DFT results

[r2SCAN+U] NaNiO9P3 in R3, rhombohedral: Ni 3d electron count per atom (filled states) = 8.2, band center ε_3d − E_VBM of occupied Ni states = -1.62 eV, P 3p electron count per atom (filled states) = 1.1, band center ε_3p − E_VBM of occupied P states = -5.78 eV, O 2p electron count per atom (filled states) = 5.0, band center ε_2p − E_VBM of occupied O states = -3.13 eV
[r2SCAN meta-GGA] IrPdPt2 in P4/mmm: minimum Ir–Pt interatomic distance = 2.72 Å, nearest-neighbour spacing d(Pd–Pd) = 2.77 Å
[r2SCAN+rVV10] Na2SrPbBr6 in R3: V/N = 33 Å³ per atom
[r2SCAN meta-GGA] Ir8La3Sn in R3m, rhombohedral: density ρ = 15.3 g/cm³
[r2SCAN meta-GGA] ytterbium (Yb) in Im-3m, cubic: compression modulus = 22 GPa; vs lab value: Yb (Fm-3m): bulk modulus 13.3 GPa (298 K)
[r2SCAN meta-GGA] C2GeNb4S in P-6m2, hexagonal: plasma frequency = 4.71 eV, r.m.s. Fermi speed = 5.25 ×10⁵ m/s, product of electrical resistivity ρ and carrier mean free path λ = 12.6 ×10⁻¹⁶ Ω m², minimum plasma frequency = 4.65 eV, ħω_p (max) = 4.73 eV, ρ0λ along the best axis = 12.1 ×10⁻¹⁶ Ω m²
[r2SCAN meta-GGA] AlBiO6Rh in P-31c, trigonal: spontaneous magnetization = 0.12 T, spin polarization ratio at the Fermi level = -95 %
[r2SCAN meta-GGA] Pd12AuIn3 in P4/mmm: compression modulus = 165 GPa
[r2SCAN meta-GGA] Nb2NiSi2 in Immm (remark: metallic, and in good metals electrons carry most of the heat): electronic part of the thermal conductivity at room temperature derived from the electrical resistivity via the W–F law = 29 W m⁻¹ K⁻¹, Pugh's ratio B/G = 1.58, longitudinal wave velocity = 7.50 km s⁻¹, shear sound velocity = 4.39 km s⁻¹, average sound velocity = 4.87 km s⁻¹, Debye temperature (ΘD) = 599 K, theoretical minimum κL = 1.5 W m⁻¹ K⁻¹
[r2SCAN meta-GGA] Al2Ge2Yb in P-3m1, trigonal: single-crystal elastic constant C11 = 137 GPa, single-crystal elastic constant C12 = 52.5 GPa, single-crystal elastic constant C13 = 33.8 GPa, single-crystal elastic constant C33 = 108 GPa, single-crystal elastic constant C44 = 48.2 GPa, single-crystal elastic constant C14 = 9.1 GPa
[r2SCAN+rVV10] iridium(IV) sulfide (IrS2) in P-1, triclinic: minimum Ir–S interatomic distance = 2.32 Å
[r2SCAN+rVV10] yttrium monotelluride (YTe) in P-6m2, hexagonal: CIE L* = 63, a* (CIELAB colour) = 1, CIELAB b* = -3, CIELAB chroma C* = 3
[r2SCAN+U] CrO6OsPa in P-31c, trigonal: Vzz at the Cr nucleus = -0.67 ×10²¹ V/m², Cr quadrupolar asymmetry parameter ηQ = 0.03, unsigned quadrupole coupling constant (QCC) of Cr = 2.44 MHz, max. NQR freq. (Cr) = 1.22 MHz, Vzz at the O nucleus = 7.80 ×10²¹ V/m², O quadrupolar asymmetry parameter ηQ = 0.39
[r2SCAN with spin–orbit coupling] CrNi5Pt6 in Immm: magnetocrystalline anisotropy constant = 0.75 MJ/m³, magnetic anisotropy energy (MAE) = 0.12 meV per magnetic atom, magnetocrystalline anisotropy field μ₀H_A = 8.8 T, hardness parameter κ = 4.55, theoretical maximum energy product = 9 kJ/m³, net spin magnetization = 0.21 T
[r2SCAN+U shifted to the HSE06 gap] LaUCl6 in P-6: long-wavelength refractive index = 1.89, ion-clamped dielectric constant = 3.58, refractive index n (λ = 589 nm) = 1.93, double refraction at long wavelengths = 0.046, optical anisotropy Δn (589 nm) = 0.051, constringence = 30
[r2SCAN+rVV10] 6R-TaSe2 in R3m: average Bader charge of Ta = 1.67 e, average Bader charge of Se = -0.84 e
[r2SCAN meta-GGA] Ge2MgTm2 in P4/mbm, tetragonal: absorptive part ε2 of the interband dielectric function averaged from 800 to 2500 nm = 17
[r2SCAN meta-GGA] orthorhombic strontium bismuth titanate: O 2p electron count per atom (filled states) = 5.0, band center ε_2p − E_VBM of occupied O states = -2.35 eV
[r2SCAN meta-GGA] K2NaO8 in P-1, triclinic: unsigned quadrupole coupling constant (QCC) of Na = 1.45 MHz, max. NQR freq. (Na) = 0.783 MHz
[r2SCAN meta-GGA] GaNi2 in P63/mmc, hexagonal: E_f = -0.3 eV per atom
[r2SCAN+rVV10] C14H8N2S2 in P21/c, monoclinic: me* (DOS) = 3.5 mₑ, conduction band effective density of states Nc at room temperature = 1.7e+20 cm⁻³, energy separation between the two lowest conduction bands = 0.06 eV, hole effective mass = 1.2 mₑ, effective hole mass for density of states calculations = 2.6 mₑ, Nv at room temperature = 1e+20 cm⁻³
[r2SCAN meta-GGA] AsBi2PZr4 in P-3m1, trigonal: real relative permittivity (n² − k²) at 633 nm = 6.1, Im(ε) at 633 nm = 17
[r2SCAN meta-GGA] Na6(SO4)2IF in Fm-3m: E_f = -2.0 eV per atom
[r2SCAN+rVV10] MnIn2SbSe6 in C2/c: manganese 3d density of states at the Fermi energy per eV per manganese atom = 0.42, indium 5s density of states at the Fermi energy per eV per indium atom = 0.010, indium 5p density of states at the Fermi energy per eV per indium atom = 0.034, antimony 5s density of states at the Fermi energy per eV per antimony atom = 0.19, antimony 5p density of states at the Fermi energy per eV per antimony atom = 0.034, selenium 4p density of states at the Fermi energy per eV per selenium atom = 0.35